First-principles data

r2SCAN predicts that a (210)-oriented surface of ordered Sr0.75Ca0.25O (space group Pm-3m, cubic) has a surface energy per unit area of 0.98 J m-2.
r2SCAN gives a (310)-oriented surface of Fe7Ir (space group Im-3m, cubic) a surface energy per unit area of 2.59 J m-2.
r2SCAN+rVV10 gives a (0001)-oriented surface of Ti2Sn (space group P6_3/mmc, hexagonal) a surface energy per unit area of 1.71 J m-2.
r2SCAN+rVV10 gives a (010)-oriented surface of HgCl2 (space group Pnma, orthorhombic) a surface energy per unit area of 0.18 J m-2.
r2SCAN predicts that a (130)-oriented surface of K4NaTa5O15 (space group Pmm2, orthorhombic) has a surface energy per unit area of 1.14 J m-2.
r2SCAN+rVV10 gives a (102)-oriented surface of ThNbC2 (space group Pnma, orthorhombic) a surface energy per unit area of 2.13 J m-2.
r2SCAN+rVV10 gives a (001)-oriented surface of tetragonal scheelite BiVO4 a surface energy per unit area of 0.63 J m-2.
r2SCAN+rVV10 predicts that the (101) surface of In4SnTe7 (space group Pmn21) has a surface energy per unit area of 0.37 J m-2.
r2SCAN gives a (11-20)-oriented surface of Co2Al5 (space group P6_3/mmc, hexagonal) (no spin) a surface energy per unit area of 1.71 J m-2.
r2SCAN gives the (010) surface of Sr2Y2O5 (space group Cmce) a surface energy per unit area of 1.06 J m-2.
r2SCAN predicts that a (100)-oriented surface of DyV2Fe10 (space group Immm, orthorhombic) has a surface energy per unit area of 2.30 J m-2.
r2SCAN gives the (02-21) surface of Al4B6O15 (space group R3) a surface energy per unit area of 1.20 J m-2.